1. bixbyite Y2O3, Ca_Y–F_O pair, charge +1, spin 1/2, on the Y site with 6 O at a mean 2.28 Å, about C1 symmetry, nucleus: Y with 6 O at 2.22 to 2.31 Å, 2.31 Å from the atom with the most spin: HSE06 (remark: the isotropic part lacks core polarization) isotropic hyperfine constant a of yttrium-89 7.38 MHz, ⁸⁹Y uniaxial hyperfine constant (A∥ − a_iso)/2 -0.24 MHz
2. HfO2 [Pca21], Y on Hf's site next to Zr on Hf's site, charge +1, spin 1, about C1 symmetry, nucleus: Y with 7 O at 2.14 to 2.42 Å, part of the defect, 4.63 Å from the atom with the most spin: PBEsol on HSE06 geometries (remark: the electron may be partly the host's own; the isotropic part lacks core polarization) isotropic hyperfine constant a of yttrium-89 -0.42 MHz, ⁸⁹Y uniaxial hyperfine constant (A∥ − a_iso)/2 -0.64 MHz
3. alpha-quartz GeO2 [No. 152], Al_Ge–Y_Ge pair, charge -1, spin 1/2, about C1 symmetry, nucleus: Y with 4 O at 2.07 to 2.22 Å, part of the defect, 2.22 Å from the atom with the most spin: DD-PBE0 on HSE06 geometries (remark: the isotropic part lacks core polarization) isotropic hyperfine constant a of yttrium-89 8.35 MHz, ⁸⁹Y uniaxial hyperfine constant (A∥ − a_iso)/2 -1.46 MHz